Computed values

gaseous PCl2(OEt), name: dichloro(ethoxy)phosphine | G0W0@ωB97X-D3(BJ)//ωB97X-D3(BJ) | ionisation energy of occupied level 13, counted from the highest, degenerate levels grouped 19.5 eV